Mo7S13 [No. 31] was studied in r2SCAN+D4, where its bulk modulus equals 47 GPa.
Cu3YCa3O6Cl2 [No. 107] was studied in r2SCAN+rVV10, where its bulk modulus equals 101 GPa.
Ba5Ho8Mn4O21 [I4/m] was studied in r2SCAN+U, where its bulk modulus equals 128 GPa.
Ti5N6 [C2/m] was studied in r²SCAN, where its bulk modulus equals 254 GPa.
Within GGA-PBEsol, Nb2Hf7N9 [No. 225] is found to have a bulk modulus of 292 GPa.
KGaO2 [I-42d] was studied in r2SCAN+rVV10, where its bulk modulus equals 71 GPa.
Within r²SCAN, W17Ta5GeSb [No. 99] is found to have a bulk modulus of 275 GPa.
Ni4Cu4Al [I4/mmm] was studied in r²SCAN, where its bulk modulus equals 188 GPa.
Within r²SCAN, MgCu2SiSe2S2 [No. 5] is found to have a bulk modulus of 74 GPa.
Re10VTiN6 [No. 160] was studied in r²SCAN, where its bulk modulus equals 395 GPa.
Within r2SCAN+rVV10, LiAl2O2N [Cmc21] is found to have a bulk modulus of 133 GPa.
PbCu3 [No. 129] was studied in r²SCAN, where its bulk modulus equals 68 GPa.